{"compound": "decomposition of surface-bound NH₂ to surface-bound NH and hydrogen adatom on Rh(100)", "method": "rev-vdW-DF2", "d(N–H) at the transition state for the bond being cleaved [Å]": 1.56, "magnitude of the imaginary vibrational wavenumber at the saddle point, slab kept rigid [cm-1]": 1015, "transition-state net Bader charge of the adsorbate [e]": -0.44, "change in forward activation energy on including zero-point energy [eV]": -0.23}
{"compound": "non-crystalline Si₄O₅N₂", "system": "reaction Si-O + H2 → Si-H + H-O of one molecule with one Si-O bond, lowest value found among bonds of this type", "method": "rev-vdW-DF2 on r2SCAN+rVV10 geometries", "remark": "barely checked against measurements; a learned potential made the glass; probably about 0.2 eV too low, to judge by coupled cluster on molecules", "energy of the activated complex relative to the free gas and the bare glass [eV]": 1.45}
{"compound": "CoSi₂(111) (bare, Si-Co-Si termination)", "system": "Nb atom (in Cl3Nb; bonded to 3 Cl, and to 4 Si and 3 Co of the surface) of reacted NbCl5 (split into Cl3Nb (on Co and Si) and 2 × Cl (on Si)), adsorbed at an areal density of 0.91/nm²", "method": "PBEsol ΔSCF on r2SCAN+rVV10 geometries", "remark": "its lab check passed, but had no case like this; its calibration, in a metal, may not carry over; other products may be lower; less sure for a transition metal in a compound", "Nb 3d5/2 binding energy (referenced to the Fermi level, calibrated to one measured line) [eV]": 203.65}
{"compound": "reaction Ru(Me-amd)2(CO)2* + O* → Ru(CH3NC(CH3)NCH2)(Me-amd)(CO)2* + OH* on Ru(10-15) precovered with 5.9 O per nm²", "system": "1.69 nm² cell, Me-amd: N,N'-dimethylacetamidinate", "method": "r2SCAN+rVV10//rev-vdW-DF2", "remark": "the same calculation in rev-vdW-DF2 missed its lab check on clean surfaces' barriers; the layer rearranges into a higher form than its reference, and a lower one may exist; the search may have missed a lower arrangement of the layer; it binds differently on the clean surface; the clean surface's cell may differ in width", "transition-state energy relative to that on the clean surface, both referenced to the gas phase [eV]": 2.72}
{"compound": "tetragonal PbTiO3", "space_group": "P4mm", "system": "Pt on Ti's site, with the pure elements as reservoirs", "method": "rev-vdW-DF2 with HSE06 band edges", "remark": "not checked against measurements", "formation energy (EF = Eg/2) [eV]": 8.83, "favoured charge state with the Fermi energy at the middle of the band gap [e]": 0.00}
{"compound": "amorphous Ga₂O₃ (a-Ga₂O₃)", "system": "O atom (bonded to 3 Ga; 3.81 Å from the defect) at interstitial H (charge -1; as H on metal; nearest metals Ga at 1.5 Å, Ga at 2.5 Å, Ga at 2.8 Å, Ga at 3.0 Å and Ga at 3.2 Å)", "method": "HSE06 on r2SCAN geometries", "remark": "such values missed their lab check; a learned potential made the glass; usually not the lowest form at this charge; includes a lasting rearrangement of the glass", "¹⁷O NMR quadrupolar coupling parameter C_Q [MHz]": 4.83}
{"compound": "α-quartz GeO₂", "system": "Ge-site Ag", "method": "DD-RSH-CAM", "shortest Ag–O bond length, q = -2 [Å]": 2.03, "silver displacement from the lattice site in the -2 charge state [Å]": 0.28, "shortest Ag–O bond length, q = -3 [Å]": 2.23, "silver displacement from the lattice site in the -3 charge state [Å]": 0.37}
{"compound": "amorphous In-Ga-Zn-O (In:Ga:Zn = 3:1:1)", "system": "In atom (neighbours O at 2.04, 2.08, 2.15, 2.32 and 2.37 Å; nearest metal Zn at 3.09 Å; 2.16 Å from the defect) at an O vacancy (charge +2; the missing O was bonded to 4 In; nearest metals In at 2.2 Å, In at 2.4 Å, In at 2.5 Å, In at 2.8 Å and Zn at 3.3 Å)", "method": "r2SCAN", "remark": "such values missed their lab check, which had only other elements; a learned potential made the glass; includes a lasting rearrangement of the glass", "¹¹⁵In NMR quadrupolar coupling parameter C_Q [MHz]": -311, "quadrupole asymmetry parameter η": 0.64}
{"compound": "interstitial O in amorphous In-Ga-Zn oxide (In:Ga:Zn = 2:1:3)", "system": "mean over sites", "method": "DD-PBE0", "remark": "a learned potential made the glass; not checked against measurements; it may sooner change its charge at most sites; a lower hop is often missed", "lowest single-hop barrier (charge 0, the O-O bond passes to another pair of O) [eV]": 1.57}
{"compound": "α-cristobalite SiO2(101) with 4.9 single silanols per nm²", "system": "band of the O-H stretch of weakly hydrogen-bonded OH bonded to Si (the higher in wavenumber of 2 such; one mode per cell) at the reacting site after the step Hf-O-H* + AlMe3 → Hf-O-AlMe2* + CH4 (earlier: HfCl4 binds at O-H and loses Cl as HCl, then H2O replaces the grafted group's Cl with OH, releasing HCl (three times)), 1.6 nm² cell", "method": "rev-vdW-DF2", "remark": "such values missed their lab check in r2SCAN+rVV10; the product may have lower forms", "ω_harm [cm-1]": 3626}
{"compound": "HfSiO₄", "space_group": "I4₁/amd", "system": "complex formed by Si-site B and Hf-site Ti, charge 0, spin 1/2, about Cs symmetry, nucleus: Ti with 8 O at 1.98 to 2.28 Å, part of the defect, 2.03 Å from the atom with the most spin", "method": "r2SCAN on HSE06 geometries", "remark": "transition-metal guests' couplings missed their lab check; a lower, rearranged state exists; the orbital term is left out, and may be large; in a test radical the isotropic part was over 25% off the all-electron value", "A_dip(⁴⁷Ti) (A∥ = A_iso + 2A_dip) [MHz]": 0.26}
{"compound": "β-Si3N4(10-10) with 4.5 NH2 and 4.5 NH per nm²", "system": "etch step (*N)SiF3 + H2O(g) → *NH + SiF3(OH)(g) (H2O breaking the last Si-N back bond; once the site has reacted with 2 HF; the site also has a dative bond to *NH2), 1.32 nm² cell", "method": "transition-state theory on r2SCAN+rVV10", "remark": "this method missed its lab check on barriers; a higher saddle may lie on the way", "base-10 logarithm of the reaction rate in s⁻¹ per unoccupied site, starting from the gaseous reactant at 1 Torr and 25 °C": -0.5, "base-10 logarithm of the reaction rate in s⁻¹ per unoccupied site, starting from the gaseous reactant at 1 Torr and 250 °C": 0.4, "base-10 logarithm of the reaction rate in s⁻¹ per unoccupied site, starting from the gaseous reactant at 1 Torr and 600 °C": 0.9, "log10(k/s⁻¹) for barrier crossing from the adsorbed state at 25 °C": -0.3, "log10(k/s⁻¹) for barrier crossing from the adsorbed state at 250 °C": 4.8, "log10(k/s⁻¹) for barrier crossing from the adsorbed state at 600 °C": 7.5}
{"compound": "tungstenite (WS₂)", "space_group": "P6₃/mmc", "system": "complex formed by W-site Ta and H in an interstitial position, 2H polytype, at the measured lattice, charge 0, C2v symmetry, local vibrational mode: the 3rd highest of 4", "method": "r2SCAN", "H→D isotope shift of the defect's harmonic vibrational frequency [cm-1]": -213.7, "ratio of harmonic wavenumbers before and after replacing the H atom in the defect with deuterium": 1.381}
{"compound": "HfO₂(1̄11) (monoclinic, hydroxylated, 2.3 terminal OH nm⁻² + 2.3 bridging OH nm⁻²)", "system": "surface Hf atom (bonded to 7 O; 1.5 Å below the adsorbate-free surface's top heavy atom) beside intact adsorbed WCl6, adsorbed at an areal density of 0.76/nm²", "method": "HSE06 ΔSCF on r2SCAN+rVV10 geometries", "remark": "its lab check passed, but had no case like this; its calibration, in a metal, may not carry over; at best metastable, as a reacted form is lower; a bond of the surface opens; less sure for a transition metal in a compound", "Hf 4f7/2 binding energy (referenced to the vacuum level of the adsorbate-free surface, calibrated to one measured line) [eV]": 21.02}
{"compound": "Cu", "space_group": "Fm3̄m", "system": "large 1-ML-high island on the (100)-oriented surface, non-reconstructed, 0 K Wulff shape, step directions considered: [010] and [011]", "method": "RPBE on rescaled PBEsol geometries", "remark": "the same calculation in r2SCAN+rVV10 missed its lab check", "L_step/L_total for island edges along [010] [%]": 6}
{"compound": "gaseous Ni(CO)(PF3)", "system": "name: carbonyl(trifluorophosphine)nickel", "method": "binary-encounter-Bethe (BEB) theory on G0W0 levels//ωB97X-D3(BJ)", "remark": "not checked against measurements", "50 eV total electron ionisation (EI) cross-section [Å²]": 11.4, "70 eV total electron ionisation (EI) cross-section [Å²]": 13.0, "100 eV total electron ionisation (EI) cross-section [Å²]": 13.8, "200 eV total electron ionisation (EI) cross-section [Å²]": 12.7, "500 eV total electron ionisation (EI) cross-section [Å²]": 8.57, "1000 eV total electron ionisation (EI) cross-section [Å²]": 5.54}
{"compound": "amorphous In-Ga-Zn oxide (In:Ga:Zn = 3:2:1)", "system": "Ga atom (bonded to 6 O; 3.81 Å from the defect) at an O vacancy holding one H (charge +1; as H on metal; the missing O was bonded to 2 In, 1 Ga and 1 Zn; nearest metals Ga at 1.8 Å, Zn at 2.1 Å, In at 2.2 Å, In at 2.5 Å and In at 3.4 Å)", "method": "HSE06 on r2SCAN geometries", "remark": "such values missed their lab check; a learned potential made the glass", "⁷¹Ga QCC (C_Q) [MHz]": 17.0}
{"compound": "adsorbate-free MgO(100)", "system": "ordered monolayer of the thiol C8H18S (R-SH → RS* + H*, R = octyl, H* on a surface anion), 4.55 molecules/nm², 2 per cell", "method": "rev-vdW-DF2", "remark": "this kind of calculation missed its lab check; such changes were mostly too negative; protons moved, so the layer isn't quite the equation's product", "work function shift relative to the uncoated surface, from the vacuum potential step in the absence of band bending [eV]": 0.69}
{"compound": "Si(100)(2×1) with two Cl atoms per dimer (one on each Si)", "system": "etch step (*Si)2(*SiCl)Si• + PF5(g) → (*Si)2(*SiCl)SiF + PF4(g) (the dangling bond taking F from PF5), simulation cell of 1.18 nm²", "method": "transition-state theory on RPBE//r2SCAN+rVV10", "remark": "r2SCAN+rVV10 missed its lab check on barriers; semilocal DFT tends to lower or remove radicals' barriers", "base-10 logarithm of the reaction rate in s⁻¹ per unoccupied site, starting from the gaseous reactant at 1 Torr and 25 °C": -13.9, "base-10 logarithm of the reaction rate in s⁻¹ per unoccupied site, starting from the gaseous reactant at 1 Torr and 250 °C": -6.7, "base-10 logarithm of the reaction rate in s⁻¹ per unoccupied site, starting from the gaseous reactant at 1 Torr and 600 °C": -2.6}
{"compound": "anatase TiO₂", "system": "complex formed by O-site N and O-site N, charge -1, spin 1/2, about C1 symmetry, nucleus: N with 3 Ti at 1.87 to 1.92 Å, part of the defect, 2.7 Å from the atom with the most spin", "method": "PBEsol on HSE06 geometries", "remark": "this charge is never the stable one", "isotropic part of the nitrogen-14 hyperfine tensor [MHz]": 7.64, "nitrogen-14 anisotropic hyperfine parameter (A∥ − a)/2 [MHz]": 6.91, "CQ(¹⁴N) [MHz]": 2.27, "Voronoi spin population of the atom [electrons]": 0.153}
{"compound": "bare bixbyite In2O3(111)", "system": "C atom (bonded to 3 H and C) of intact adsorbed acetic acid, coverage 0.56 per nm²", "method": "HSE06 ΔSCF on r2SCAN+rVV10 geometries", "remark": "not checked against measurements; at best metastable, as a reacted form is lower", "ΔBE(C 1s) vs. C bonded to 3 H and C in AcOH(g) [eV]": -2.50}
{"compound": "interstitial H at the coincidence interface of C54 TiSi2(001) with Si-terminated 3C-SiC(111)", "system": "solute density one per 0.59 nm², 3:7 coincidence cell, 10.7° rotation, SiC strained by 1.6% and 1%, cell setting with a shortest and c longest", "method": "PBEsol", "remark": "the same calculation in r2SCAN missed its lab check; an idealized interface, with no sites tried inside the SiC", "Δ(2γ_int) per solute atom in the Rice-Wang model, solute on the TiSi₂ fracture surface (negative = embrittling) [eV]": -0.68}
{"compound": "bare (110)-oriented niobium surface", "system": "ordered monolayer of the thiol C12H26S (R-SH → RS* + ½ H2, R = dodecyl), 5.21 molecules/nm², 2 per cell", "method": "rev-vdW-DF2", "remark": "this kind of calculation missed its lab check", "ML thickness (top atom of uncoated substrate to top atom of film, leaving out H) [Å]": 16.1}
{"compound": "reaction cyclo[C(CH2)CCHCHCH]* → cyclo[C(CH)CCHCHCH]* + H* on Si-terminated PtSi(011) (axes b < a < c) precovered with 15.8 Si per nm²", "system": "in-plane cell area 1.58 nm²", "method": "RPBE//rev-vdW-DF2", "remark": "the surface itself rearranges; the layer rearranges into a higher form than its reference, and a lower one may exist; the search may have missed a lower arrangement of the layer", "activation energy from the adsorbed reactant [eV]": 1.58, "transition-state energy relative to that on the clean surface, both referenced to the gas phase [eV]": 0.24}
{"compound": "vacancy-compensated Nd-doped Pca2₁ HfO₂, Nd on 6.25% of cation sites and vacancies on 1.56% of O sites", "system": "(001)-oriented film at 0% epitaxial strain, biaxial, one Hf₃₀Nd₂O₆₃ special quasirandom structure, uniform switching through the Pbcm phase, oxygen ions passing through the cation planes", "method": "PBEsol", "remark": "the same calculation in r2SCAN+rVV10 missed its lab check; real films switch at far lower fields", "intrinsic coercive field from the maximum slope of the switching path, forward [MV/cm]": 18.1, "intrinsic switching field from the maximum slope of the energy path, backward [MV/cm]": 18.2}
{"compound": "amorphous In-Ga-Zn-O (In:Ga:Zn = 10:1:1)", "system": "O atom (bonded to 4 In at 2.11 to 2.39 Å), defect-free quenched configuration #5", "method": "LAK on r2SCAN geometries", "remark": "such values missed their lab check; a learned potential made the glass", "¹⁷O NMR quadrupolar coupling parameter C_Q [MHz]": 3.83}
{"compound": "reaction Ir(hfac)(CO)2(g) + 5 HCOOH(g) → Ir(s) + 2 CO2(g) + 10 CO(g) + 5/2 H2(g) + 6 HF(g)", "system": "hfac: hexafluoroacetylacetonate", "method": "optB88-vdW//rev-vdW-DF2", "remark": "this method missed its lab check, putting depositions too far uphill", "ZPE-uncorrected reaction energy (electronic energies only) [eV]": 6.92, "reaction free energy at 200 °C with each gas at 1 bar [eV]": -4.56, "reaction free energy at 300 °C with each gas at 1 bar [eV]": -6.66, "reaction free energy at 400 °C with each gas at 1 bar [eV]": -8.76}
{"compound": "magnesium- and silicon-codoped wurtzite GaN, with 8.33% and 8.33% of cation sites occupied, respectively", "system": "(0001) film, biaxial strain ε = +2%, one quasi-random cation arrangement in a Ga₄₀Mg₄Si₄N₄₈ cell", "method": "r2SCAN", "remark": "not checked against measurements", "static k value perpendicular to the c-axis at fixed strain": 10.41, "static k value along c at fixed strain": 10.92}
{"compound": "Mo(110) with no preadsorbed species", "system": "band of the umbrella of CH3 bonded to N (mixed with the antisymmetric deformation of CH3 bonded to Mo and Si; 2 modes per cell) at the reacting site after the step SiMe3(NMe2) → SiMe3* + NMe2*, in-plane cell area of 1.1 nm²", "method": "rev-vdW-DF2", "remark": "not checked against measurements; the product may have lower forms", "IR band intensity per simulation cell (electric field along the surface normal) [km/mol]": 0.4}
{"compound": "Co→Rh substitution (Co in place of Rh) at the Σ3 (112)[11̄0] symmetric tilt GB in CsCl-structure RhAl", "system": "solute at the most compressed Rh site of the GB, 1 atom per 0.87 nm²", "method": "r2SCAN", "remark": "not checked against measurements", "E_seg vs. substitutional solute in bulk RhAl (E_seg < 0: segregation favored) [eV]": 0.10}
{"compound": "amorphous In-Ga oxide (In:Ga = 1:1)", "system": "O atom (bonded to 1 In and 2 Ga; 3.22 Å from the defect) at an O vacancy with one H 2.1 Å away (charge -1; as H on metal; the missing O was bonded to 3 Ga; the metals nearest to the vacant site are Ga at 1.7 Å, In at 1.7 Å, Ga at 2.7 Å, Ga at 3.3 Å and Ga at 3.4 Å)", "method": "LAK on r2SCAN geometries", "remark": "such values missed their lab check; a learned potential made the glass; metals trap two of the electrons, and in HSE06 such forms are almost never as stable as charge +1; includes a lasting rearrangement of the glass", "¹⁷O NMR quadrupolar coupling parameter C_Q [MHz]": 5.37}
{"compound": "gas-phase dissociative ionization e⁻ + Se(NEtMe)2 → Se(NEtMe)⁺ + NEtMe + 2 e⁻", "method": "CCSD(T)//ωB97X-D3(BJ)", "remark": "not checked against measurements", "reaction threshold energy from thermochemistry at 0 K [eV]": 9.34}